formula, symmetry, system, theory, remark, result
gaseous V(OH)3⁺, -, "doublet, cation of: trihydroxovanadium", ωB97X-D3(BJ), -, centre-to-ligand V–O distance 1.687 Å; angle between two V–O bonds 120 degrees
bare a-InGaZnO₄, -, "C atom (in C6H15InN; bonded to 2 H, N and C) of reacted (3-dimethylaminopropyl)dimethylindium (split into C6H15InN (on O) and CH3 (on In)), surface concentration Γ = 0.86 nm⁻²", HSE06 ΔSCF on r²SCAN+rVV10 geometries, "its lab check passed, but had no case like this; one small patch, and a learned potential made the glass; other products may be lower", C 1s core-electron binding energy (CEBE) from the adsorbate-free substrate's vacuum level on a scale anchored to one measured line 291.54 eV
gas-phase reaction Te(tBu)2 + NH3 → Te(tBu)(NH2) + isobutane, -, -, CCSD(T)//PBE0-D3(BJ), not checked against measurements, ΔH_rxn at 298 K 17.0 kJ/mol
monoclinic ZrO2, P21/c, "interstitial F next to interstitial H, charge 0, C1 symmetry", HSE06 at r²SCAN's lattice, the structure may be metastable in r2SCAN, "length of the defect's H-O bond 0.967 Å; H···A distance (A = nearest acceptor faced by the defect H, here O) 1.843 Å; defect bond length d_F-Zr (shortest) 2.120 Å"
"amorphous SiO₂ with an OH density of 4.1 per nm², holding the product of O-H* + MoO₂Br₂ → O-MoO₂Br* + HBr", -, "reaction MoO2Br* + H2 → MoHOBr(OH)*, slab cell with a surface area of 1.45 nm²", r²SCAN+rVV10, one patch of a glass that a learned potential made; the slab has a lower form, "d_TS(H–O) of the bond formed in the reaction 1.25 Å; d_TS(Mo–H) of the bond formed in the reaction 1.86 Å; H-H distance at the transition state, for a bond that the reaction breaks 1.08 Å; lower bound on the imaginary frequency of the transition state 1530 cm-1"
Ge3≡Ge• dangling bond near the GeO₂/Ge(001) interface, -, "1.5 Å into the Ge from interface 2, total charge 0, reaction: Ge-H → bare Ge + H in a nearby bond", HISS, "one path at one site in one model; may include a change elsewhere in the stack; more than one step, with one saddle converged; not checked against measurements", forward reaction barrier 2.04 eV
BN, F-43m, "Sb on B's site, neutral", hybrid DFT (HSE06), "from a small supercell, whose images affect the defect strongly", on-site spring constant k_min of antimony in the most compliant direction 36.4 eV/Å²; middle eigenvalue of the on-site force-constant matrix of Sb 53.4 eV/Å²; on-site spring constant k_max of antimony in the direction of greatest stiffness 53.4 eV/Å²
amorphous In-Ga-Zn-O (In:Ga:Zn = 1:2:1), -, "O atom (bonded to 2 In and 1 Ga; 3.74 Å from the defect) at an O vacancy (charge 0; the missing O was bonded to 1 In and 2 Ga; nearest metals Ga at 1.4 Å, In at 1.7 Å, Ga at 2.9 Å, Zn at 3.3 Å and Ga at 3.4 Å)", HSE06 on r²SCAN geometries, such values missed their lab check; a learned potential made the glass, C_Q(¹⁷O) 7.32 MHz
HfZrO4, Pc, "vacancy of Zr, net spin 0 μB at charge 0 and 1 μB at charge -1", HISS, the same atoms are lower as another defect; a lower electronic state was found; one vibration describes it poorly; from an extrapolated curve; such values missed their lab check, "Huang-Rhys parameter for charge state -1, from the relaxed geometry of charge state 0 150"
gas-phase reaction TeCl2 + H2O → TeCl(OH) + HCl, -, -, r²SCAN-D4//PBE0-D3(BJ), not checked against measurements; the saddle lies below the separated products; the barrier from the reactants' complex may be much higher, "Δ‡H (one step, 298 K, from separated reactants) 33.4 kJ/mol"
rutile SnO₂, P4₂/mnm, "chlorine dopant on an oxygen site, using elemental reference phases for the atomic chemical potentials", r²SCAN with HSE06 band edges, not converged with the cell's size; not checked against measurements, energy of defect formation with the Fermi level at the gap centre 2.35 eV; favored charge state for the Fermi level at the gap center 1 e
CH₃NC(CH₃)NC* + O* → CH₂NC(CH₃)NC* + OH* step on the (111) surface of Ni, -, -, optB88-vdW//rev-vdW-DF2, the same calculation in rev-vdW-DF2 missed its lab check, activation energy relative to the separately adsorbed reactants 1.24 eV
gaseous Mo(CO)3(NH3), -, name: amminetricarbonylmolybdenum, ωB97M-V//ωB97X-D3(BJ), not checked against measurements, vertical ionisation energy (VIE) 7.29 eV; vertical electron affinity 0.50 eV; adiabatic electron affinity (EA_a) 0.60 eV; VDE (anion) 0.67 eV
clean Ge(001) 2×1, -, "reaction NH3(g) → NH2* + H* (dissociative adsorption) at the two atoms of one dimer (bare Ge and bare Ge), lateral cell area of 2.56 nm²", r²SCAN+rVV10, this method missed its lab check on barriers, activation energy from the adsorbed state 1.32 eV; transition state energy with respect to the isolated reactants 0.12 eV; ΔE‡_rev 1.13 eV
isolated system of one neutral cobalt atom and one neutral technetium atom, -, "lowest state found, referenced to the free atoms", scalar-relativistic ωB97M-V, not checked against measurements, pair interaction energy at an interatomic distance of 0.6 Å 1002.0 eV; pair interaction energy at an interatomic distance of 0.7 Å 536.3 eV; pair interaction energy at an interatomic distance of 0.8 Å 299.5 eV; pair interaction energy at an interatomic distance of 0.9 Å 173.9 eV; pair interaction energy at an interatomic distance of 1 Å 103.1 eV; pair interaction energy at an interatomic distance of 1.1 Å 60.99 eV
interstitial H in amorphous In-Ga-Zn oxide (In:Ga:Zn = 2:1:2), -, -, HISS, a learned potential made the glass; leaves out levels buried in the valence band, "σ(occupied KS H level) over sites, q = -1 0.25 eV"
Ru at the Σ11 (113)[1-10] symmetric tilt grain boundary in fcc Cu, -, 1.18 solute atoms per nm², DFT (PBEsol), the same calculation in r2SCAN missed its lab check; the solute's site lies off the boundary plane, "lowest segregation energy E_seg,min with respect to the most stable solute site in bulk Cu (negative if bound) -0.01 eV"
gaseous RuHF2⁻, -, "triplet, anion of: difluorohydridoruthenium", ωB97X-D3(BJ), -, r(Ru-H) 1.578 Å; centre-to-ligand Ru–F distance 1.936 Å; angle between two Ru–F bonds 165 degrees; smallest F–Ru–H valence angle 95 degrees; widest angle at ruthenium between Ru–F and Ru–H bonds 99 degrees
rock salt Al0.75Sc0.25N with Lu on 12.5% of the cation sites, -, "stress-free, one quasi-random Al30Sc12Lu6N48 cell", DFT (LDA), the same calculation in r2SCAN+rVV10 missed its lab check, E − E_wz 49.7 meV per formula unit
gas-phase DI channel e⁻ + PClBr₂ → 2e⁻ + PBr₂⁺ + Cl, -, -, PBE0-D3(BJ)//ωB97X-D3(BJ), not checked against measurements, thermochemical onset at 0 K 11.67 eV
T-phase (P4mm) KNbO₃ (001) layer between two grounded Au (001) contacts, -, "17 cation planes thick, ending in NbO2, fcc Au strained to fit the film, abrupt single-domain model", r²SCAN+rVV10, "not checked against measurements; carriers spilled into the film in r2SCAN+rVV10, so barriers and fields reflect a pinned band edge, not the interface", film-center-to-bulk ratio of out-of-plane polarization 55 %
amorphous In-Ga-Zn-O (In:Ga:Zn = 2:1:1), -, "In atom (bonded to 5 O; to 6 O without the defect; 2.58 Å from the defect) at an O vacancy (charge 0; the missing O was bonded to 2 In and 1 Ga; nearest metals Ga at 1.6 Å, In at 1.9 Å, In at 2.6 Å, Zn at 2.7 Å and Zn at 2.9 Å)", DFT (r2SCAN), "such values missed their lab check, which had only other elements; a learned potential made the glass", ¹¹⁵In quadrupolar coupling constant C_Q -229 MHz; η_Q 0.88
amorphous In-Ga-Zn-O (In:Ga:Zn = 3:2:1), -, "O atom (neighbours In at 2.09 Å (which has 5 O), In at 2.17 Å (6 O), In at 2.28 Å (6 O), In at 2.42 Å (6 O)), quenched structure 1, no defects", DFT (r2SCAN), not checked against measurements; a learned potential made the glass, "O 1s binding energy shift without final-state effects, relative to the O average in the defect-free film -0.32 eV"
rutile TiO₂, -, "(001) thin film strained to match WO₂ in plane, space group I4̄, a ≤ b in the ideal rutile setting", r²SCAN+rVV10, not checked against measurements, unit-cell edge length a 4.887 Å; b lattice parameter 4.887 Å; cell parameter along the c axis 2.876 Å; unit-cell volume per formula unit (V/Z) 34.35 Å^3